First-principles data

According to r²SCAN, Zn substituting for V in D022 VAl3 (space group I4/mmm) (1 in 9) has a unit-cell parameter a of 3.781 Å, a c-axis lattice parameter of 8.175 Å, a mean dopant–neighbour distance over the 12 closest atoms of 2.782 Å and a volumetric strain based on volume per atom of 1.143 %. According to r²SCAN, IrMoZrHf (space group F-43m) has a cell volume per atom of 17.7 Å³ per atom. At the PBEsol level, Zn2HgS3 (space group P21) (remark: doubtful: it relaxed to a cell whose proportions differ from the given one's by over 8%; without LO-TO splitting) shows a top zone-centre optical mode of 329 cm^-1. According to LAK, a neutral Si-on-Te antisite in Mg2SiTe4 (space group I-42m) (56-atom cell, from the pure elements) (remark: doubtful: it includes the strain energy of another functional's geometry) has an E_f of 2.70 eV. At the vdW-DF3-opt1 level, a sheet of In2Ga6Se7S (space group Cm) (2 layers) shows a computed Eg (direct) of 1.398 eV. According to r²SCAN, GaNiIr2Ti3Si2 (space group Amm2) has a transverse acoustic velocity vT in polycrystalline form of 3.064 km s⁻¹ and a Debye temperature (elastic) of 422.8 K. At the TM level, a TaGaO4(100) slab (space group Pna21) (8.4 Å thick film) shows a computed Eg (direct) of 2.666 eV. According to mBEEF, Ge substituting for P in AgPS4 (space group P-1) (1 in 6) (remark: doubtful: the moment doesn't fit the electron count, so bands are partly filled on this k-mesh) has a total spin moment per cell of 0.750 μ_B and a highest spin moment of any atom of 0.130 μ_B. At the PBEsol level, an erbium-on-tungsten substitution in α-WO3 (space group P4/nmm) (Er doping level: 12.5%) shows a unit-cell parameter a of 5.389 Å, a c-axis lattice parameter of 3.981 Å, a mean dopant–neighbour distance over the 6 closest atoms of 2.086 Å and a volumetric strain based on volume per atom of 4.100 %. According to HSE06, neutral copper on the aluminum site in Al4CuNi3 (space group Im-3m) (32-atom cell, μi = μi(pure element)) (remark: doubtful: it includes the strain energy of another functional's geometry) has an E_f of 0.99 eV. At the HISS level, a film with its surfaces parallel to the (100) planes of Ta2Zr3C5 (t_film ≈ 14 Å, surface ∥ parent {211}_cubic) shows an electron work function of 4.76 eV. At the r²SCAN+rVV10 level, a cadmium-on-manganese substitution in Cu3Au-type Mn3Ge (1/24 substitution) shows a substitutional energy of 0.84 eV. According to HSE06, a double perovskite ScCa2SbO6(010) slab (5.6 Å thick film) has a surface energy σ of 1.30 J m⁻². According to PET-OMat-S (machine-learned potential), Al2CrNb3C2 (space group P3m1) (remark: without LO-TO splitting) has a top zone-centre optical mode of 646 cm^-1. According to PBEsol, a phosphorus-on-nitrogen substitution in Hf2CN (space group I41/amd) (1/8 substitution) has a D(E) averaged from about 0.4 eV below to about 0.4 eV above EF of 0.226 states/eV per atom. According to MS-B86bl, an AgScBaS2Se(110) slab (space group Cmcm) (11.5 Å thick film) (remark: doubtful: it includes the strain energy of another functional's geometry) has a surface energy σ of 0.33 J m⁻². According to SCAN+rVV10, an IrTiSr(100) slab (space group P4/nmm) (10.7 Å thick film) (remark: doubtful: it includes the strain energy of another functional's geometry) has a surface energy σ of 1.37 J m⁻². At the r²SCAN level, ordered Nb2In0.5Ga0.5B (space group P-6m2) shows a unit-cell parameter a of 3.220 Å and a c-axis lattice parameter of 14.11 Å. At the PET-OMat-S (machine-learned potential) level, a neutral missing tin atom (site 1 of 2) in Sn4MgTe5 (space group C2/m) (30-atom cell, μi = μi(pure element)) shows an E_f of 0.46 eV. At the PBEsol level, a nitrogen-on-oxygen substitution (next to 2 Ge) in AlYGeO5 (space group Pbam) (1/20 substitution) shows a total spin moment per cell of 1 μ_B and a highest spin moment of any atom of 0.467 μ_B. According to SCAN+rVV10, an iridium-on-platinum substitution (11-fold site) in Pt2Si (space group P31m) (1/18 substitution) has a substitutional energy of 0.88 eV. At the PBEsol level, Ga4Co2Fe (space group I4/mmm) shows a net spin moment of 0.04 μB/atom. According to r²SCAN, a tungsten-on-molybdenum substitution in MoTa5 (space group P-3m1) (1/6 substitution) has a substitutional energy of 0.15 eV. At the HSEsol level, a neutral missing phosphorus atom (site 6 of 6) in Al2GaIn3P6 (space group Pm) (24 atoms per supercell) (remark: doubtful) shows a total spin moment per cell of 0.500 μ_B and a highest spin moment of any atom of 0.053 μ_B. At the HSE06 level, an AuMgBa(10-10) slab (space group P-62m) (21.0 Å thick film) shows a D(E) averaged from about 0.2 eV below to about 0.2 eV above EF of 0.625 states/eV per atom. At the HSE06 level, neutral interstitial oxygen in GaCaLiF6 (space group P312) (27-atom cell, μi = μi(pure element)) shows an E_f of 2.93 eV. According to LDA, a two-dimensional structure of SnSSe (space group P63mc) (1L nanosheet) has a computed Eg (direct) of 1.293 eV. At the rev-vdW-DF2 level, the (110) surface of WMoPt4 (space group P4/mmm) (7.8 Å film) shows a D(E) averaged from about 0.2 eV below to about 0.2 eV above EF of 0.897 states/eV per atom. According to TM, neutral magnesium on the lanthanum site in PdLaMg (space group P-62m) (27-atom cell, μi = μi(pure element)) (remark: doubtful: it includes the strain energy of another functional's geometry) has an E_f of 1.01 eV. According to HSE06, neutral zinc on the zirconium site in Zn2Rh3Zr (space group P-3m1) (36-atom cell, μi = μi(pure element)) (remark: doubtful: it includes the strain energy of another functional's geometry) has an E_f of 1.73 eV. At the PBEsol level, a Co5Hf4Y(101) slab (space group P4/mmm) (9.2 Å thick film) shows a D(E) averaged from about 0.2 eV below to about 0.2 eV above EF of 0.815 states/eV per atom, a spin polarization near EF of -7.04 % and a highest spin moment of any atom of 0.705 μ_B. According to HISS+SOC, a two-dimensional structure of Sb6S4Te5 (space group C2/m) (1L nanosheet) has a computed Eg (direct) of 1.111 eV.